monoclinic Ca2Li4MgN6Si2 (C2/m, monoclinic); r2SCANh; total magnetic moment per atom: 0.0 Bohr magnetons per atom
triclinic Ag2AsSe3 (P-1, triclinic); DFT (r2SCAN); total magnetic moment per atom: 0.0 Bohr magnetons per atom
rhombohedral PbSe2Sn (R-3m, rhombohedral); DFT (r2SCAN); total magnetic moment per atom: 0.0 Bohr magnetons per atom
rock-salt ScP (Fm-3m); DFT (r2SCAN); total magnetic moment per atom: 0.0 Bohr magnetons per atom
monoclinic CuO6S2Sr (C2/c, monoclinic); r2SCAN+U; total magnetic moment per atom: 0.0 Bohr magnetons per atom
Ni7Cu2 (P-31m); DFT (r2SCAN); total magnetic moment per atom: 0.5 Bohr magnetons per atom
orthorhombic Ac4AsTe3 (Cmmm, orthorhombic); r2SCAN+rVV10; total magnetic moment per atom: 0.0 Bohr magnetons per atom
tetragonal Cd3CoFe8O16 (P-4m2, tetragonal); r2SCAN+U; total magnetic moment per atom: 0.0 Bohr magnetons per atom
O7Pr2Zr2 pyrochlore; r2SCANh (remark: 4f moments left out); total magnetic moment per atom: 0.0 Bohr magnetons per atom
rhombohedral BS (R3m, rhombohedral); HSE06+D3; total magnetic moment per atom: 0.0 Bohr magnetons per atom
monoclinic MoN3Y (C2/c, monoclinic); hybrid DFT (HSE06); total magnetic moment per atom: 0.0 Bohr magnetons per atom
cubic La3MgN (Pm-3m, cubic); DFT (PBEsol); total magnetic moment per atom: 0.0 Bohr magnetons per atom
monoclinic O8Sc2V3 (C2, monoclinic); DFT (r2SCAN); total magnetic moment per atom: 0.0 Bohr magnetons per atom
CaMnGeO4 (Pnma); r2SCAN+U; total magnetic moment per atom: 0.0 Bohr magnetons per atom
monoclinic AlSe3Y (Pm, monoclinic); r2SCAN+rVV10; total magnetic moment per atom: 0.0 Bohr magnetons per atom
monoclinic CuO4P (C2/c, monoclinic); r2SCAN+rVV10; total magnetic moment per atom: 0.0 Bohr magnetons per atom
monoclinic Ca3Si2Zn (P21/m, monoclinic); DFT (r2SCAN); total magnetic moment per atom: 0.0 Bohr magnetons per atom
orthorhombic B11Ta8 (Imm2, orthorhombic); DFT (r2SCAN); total magnetic moment per atom: 0.0 Bohr magnetons per atom
AgCd2AlSe4 (Pmn21); hybrid DFT (HSE06); total magnetic moment per atom: 0.0 Bohr magnetons per atom
alpha-AlH6Li3; r2SCAN+rVV10; total magnetic moment per atom: 0.0 Bohr magnetons per atom
orthorhombic GeMgN4Sr3 (Pnna, orthorhombic); DFT (r2SCAN); total magnetic moment per atom: 0.0 Bohr magnetons per atom
monoclinic Ag2CuO4Ti (P2/m, monoclinic); r2SCAN+U; total magnetic moment per atom: 0.0 Bohr magnetons per atom
rhombohedral B6CdO18Sr6Zr (R-3, rhombohedral); hybrid DFT (HSE06); total magnetic moment per atom: 0.0 Bohr magnetons per atom
triclinic AsIn3Se4Zn (P1, triclinic); r2SCAN+rVV10; total magnetic moment per atom: 0.0 Bohr magnetons per atom
zinc-blende SeZn; r2SCAN+rVV10; total magnetic moment per atom: 0.0 Bohr magnetons per atom
NbVB4 (P6/mmm); DFT (r2SCAN); total magnetic moment per atom: 0.0 Bohr magnetons per atom
monoclinic Li4Ni3O16P4Sn (Pm, monoclinic); r2SCAN+U (remark: the magnetic order is undecided); total magnetic moment per atom: 0.1 Bohr magnetons per atom
tetragonal SrTe2 (I4/mcm, tetragonal); DFT (r2SCAN); total magnetic moment per atom: 0.0 Bohr magnetons per atom
rhombohedral La2MgNiO6 (R-3, rhombohedral); r2SCAN+U; total magnetic moment per atom: 0.0 Bohr magnetons per atom
orthorhombic AuITe2 (Pmma, orthorhombic); r2SCAN+rVV10; total magnetic moment per atom: 0.0 Bohr magnetons per atom
orthorhombic ErITe (Pmmn, orthorhombic); r2SCAN+rVV10 (remark: 4f moments left out); total magnetic moment per atom: 0.0 Bohr magnetons per atom
orthorhombic InScTe3 (Pnma, orthorhombic); r2SCAN+rVV10; total magnetic moment per atom: 0.0 Bohr magnetons per atom